Compound, Space group, System, Method, Result
(100)-oriented C1 N4 Sc5 surface, "I4/m, tetragonal", 10.7 Å slab, HSE06, density of electronic states g(E) within roughly 0.2 eV on either side of the Fermi level 0.245 states/eV per atom
Co2SnGe, P21/c, "(001) surface, 13.4 Å film", HISS, density of electronic states g(E) within roughly 0.2 eV on either side of the Fermi level 0.327 states/eV per atom
La2Pd6Al, R-3m, "(10-11) surface, 9.6 Å film", r2SCAN, density of electronic states g(E) within roughly 0.2 eV on either side of the Fermi level 0.355 states/eV per atom
Ir1 Ni4, -, "(100) surface slab, roughly 8 Å in thickness, a {310} face of the cubic parent, outermost nickel substituted with copper", vdW-DF-cx, density of electronic states g(E) within roughly 0.2 eV on either side of the Fermi level 1.587 states/eV per atom; degree of spin polarisation around EF -17.77 %; largest local magnetic moment (spin contribution) 0.592 μ_B